NpI3 (neptunium(III) iodide) (P63/m, #176), (0001) surface, 9.1 Å thick; LDA+U (remark: not the ground state; doubtful: it includes the strain energy of another functional's geometry); surface energy γ 0.38 J m⁻²
MoRh2 (Pnma, #62), (001) surface, 8.2 Å thick; BEEF-vdW (remark: doubtful: it includes the strain energy of another functional's geometry); surface energy γ 2.80 J m⁻²
MoN3Y (C2/c, #15), (001) surface, 8.6 Å thick; HISS+SOC (remark: doubtful: it includes the strain energy of another functional's geometry); surface energy γ 1.67 J m⁻²
AuBr3K (C2/m, #12), (100) surface, 5.4 Å thick; DFT-HSE06 (remark: doubtful: it includes the strain energy of another functional's geometry); surface energy γ 0.12 J m⁻²
AgCu4 (P4/nmm, #129), (001) surface, 17.1 Å thick; DFT-HSE06 (remark: doubtful: it includes the strain energy of another functional's geometry); surface energy γ 0.83 J m⁻²
Cl6CoLiRb2 (P-3m1, #164), (11-20) surface, 13.7 Å thick; vdW-DF3-opt2 (remark: doubtful: it includes the strain energy of another functional's geometry); surface energy γ 0.28 J m⁻²
Ga4LaTi2 (I4/mmm, #139), (100) surface, 3.4 Å thick; DFT-PBEsol; surface energy γ 1.64 J m⁻²
Pt3Ru2 (R-3m, #166), (10-11) surface, 4.7 Å thick; optB88-vdW (remark: doubtful: it includes the strain energy of another functional's geometry); surface energy γ 2.46 J m⁻²
Ta2RuNiSi2 (R3m), (11-20) surface, 6.1 Å film; DFT-r2SCAN; surface energy γ 2.60 J m⁻²
Sc2Rh4ZnSn (R-3m), (10-10) surface, 6.4 Å film; DFT-HSE06 (remark: doubtful: it includes the strain energy of another functional's geometry); surface energy γ 2.00 J m⁻²
InP (indium monophosphide) (P42/mnm, #136), (100) surface, 7.2 Å thick; r2SCAN+D3(BJ)-ATM; surface energy γ 0.57 J m⁻² [lab value: InP (F-43m): surface energy = 0.86 J/m² (single crystal, (110) face, indentation bend fracture)]
CuGeHf2 (P21/m, #11), (100) surface, 9.9 Å thick; DFT-HSE06 (remark: doubtful: it includes the strain energy of another functional's geometry); surface energy γ 1.76 J m⁻²
Ir3RhAl4 (I4/mmm), (100) surface, 6.3 Å film; DFT-PBEsol; surface energy γ 2.21 J m⁻²
PtTi (P4/mmm, #123), (110) surface, 5.9 Å thick; DFT-HSE06 (remark: doubtful: it includes the strain energy of another functional's geometry); surface energy γ 2.34 J m⁻²
CuNiZr2 (P21/m, #11), (010) surface, 8.3 Å thick; DFT-PBEsol; surface energy γ 2.03 J m⁻²
CdHgTe3Zn (P3m1, #156), (11-20) surface, 9.0 Å thick; WC (remark: doubtful: it includes the strain energy of another functional's geometry); surface energy γ 0.21 J m⁻²